Simulation summary

C5H12Se4 (space group I-4) | SCAN (remark: doubtful) | effective mass of electrons 1.09 mₑ
CaO5Si2 (space group #15), on the lattice of CaGe2O5 | AK13 | effective mass of electrons 0.49 mₑ